Simulation summary

Crystal, Symmetry, Functional, Remark, Bulk modulus [GPa]
tetragonal TaTi₄C₅, I4/m, PBEsol, -, 284
Pd6ZnIn5, C2/m, PBEsol, doubtful: it relaxed to a cell whose proportions differ from the given one's by over 8%, 142
KAgC2, P4/mmm, MACE-MPA-0 (machine-learned potential), -, 38
tetragonal Hf₄NbC₅, I4/m, PET-OMat-S (machine-learned potential), -, 243
tetragonal Fe₂RhAu₅Al₄, I4/mmm, MACE-MPA-0 (machine-learned potential), -, 141
orthorhombic Co₃PdFe, Cmcm, MACE-MPA-0 (machine-learned potential), -, 167
triclinic Ta₂VIr₃Rh₃Co₃, P1̄, PBEsol, -, 304
AlIn3O4, Amm2, SG4, -, 95